Computed values

InAlPSb in P222_1, #17 was studied in rev-vdW-DF2, where its volume equals 27.6 Å³ per atom.